Computed values

- CoPdSi4 (R-3m), neutral Pd vacancy, 24-atom cell, from the pure elements: rSCAN (remark: doubtful: it includes the strain energy of another functional's geometry) defect formation energy 2.57 eV
- trigonal TiTa2Ba3O9 (P-3m1, #164), neutral Ta vacancy (V(Ta)), 45-atom simulation cell, with respect to the elemental phases: r²SCAN+SOC defect formation energy 1.25 eV
- tetragonal CoTiGe2 (P4/nmm, #129), neutral Ti vacancy (V(Ti)), 32-atom simulation cell, with respect to the elemental phases: PBEsol defect formation energy 2.89 eV
- rhombohedral ordered Sn0.5Ge0.5Se0.5Te0.5 (R3m, #160), neutral antisite Te on the Sn sublattice (Te(Sn)), 28-atom simulation cell, with respect to the elemental phases: optB88-vdW (remark: doubtful: it includes the strain energy of another functional's geometry) defect formation energy 1.96 eV
- orthorhombic InAg3Mg2 (Cmmm, #65), neutral Ag vacancy (V(Ag)) (next to 6 Ag, 3 In and 5 Mg), 36-atom simulation cell, with respect to the elemental phases: LDA (remark: doubtful: it includes the strain energy of another functional's geometry) defect formation energy 0.73 eV
- trigonal ordered Cd0.5Hg0.5Se0.75Te0.25 (P3m1, #156), neutral H interstitial (H(i)), 32-atom simulation cell, with respect to the elemental phases: r2SCAN (remark: doubtful: the cell, or its vacuum, may be too small for this result) defect formation energy 1.06 eV
- orthorhombic Na2CsH2F (Immm, #71), neutral F vacancy (V(F)), 30-atom simulation cell, with respect to the elemental phases: SevenNet-0 (machine-learned potential) (remark: doubtful: it relaxed to a cell whose proportions differ from the given one's by over 8%) defect formation energy 5.00 eV
- tavorite NiLiSO4F, neutral native O interstitial (O(i)), 32-atom simulation cell, with respect to the elemental phases: r2SCAN defect formation energy 2.57 eV
- monoclinic Al5GaAs6 (P2, #3), neutral native As interstitial (As(i)), 24-atom simulation cell, with respect to the elemental phases: PET-MAD-S 1.6+D3(BJ) (machine-learned potential) defect formation energy 3.52 eV
- Hf2Pd2Cu2InGa (P-4m2), neutral Hf vacancy (14-fold site), 32-atom cell, from the pure elements: r2SCAN defect formation energy 1.55 eV
- Y2Ni4ZnAs3 (P-4m2), neutral Ni vacancy (site 2 of 3), 30-atom cell, from the pure elements: r2SCAN defect formation energy 0.52 eV
- rhombohedral Ti4ZrN2 (R-3m, #166), neutral antisite Zr on the Ti sublattice (Zr(Ti)) (site 1 of 2), 28-atom simulation cell, with respect to the elemental phases: r2SCAN defect formation energy 0.35 eV
- orthorhombic PdPtRuTa (Pmmm, #47), neutral antisite Ru on the Ta sublattice (Ru(Ta)), 32-atom simulation cell, with respect to the elemental phases: PET-OMAD-S (machine-learned potential) defect formation energy 3.29 eV
- Hf3S2SeTe3 (Cm), neutral Te-on-S antisite (site 2 of 2), 27-atom cell, from the pure elements: rVV10 defect formation energy 1.39 eV
- TaMn4Ga (F-43m), neutral Ga-on-Mn antisite, 24-atom cell, from the pure elements: HSE06 (remark: doubtful: it includes the strain energy of another functional's geometry) defect formation energy -2.66 eV
- orthorhombic GaInSc4N6 (Pmm2, #25), neutral N vacancy (V(N)) (site 5 of 6), 24-atom simulation cell, with respect to the elemental phases: rSCAN (remark: doubtful: it includes the strain energy of another functional's geometry) defect formation energy 3.44 eV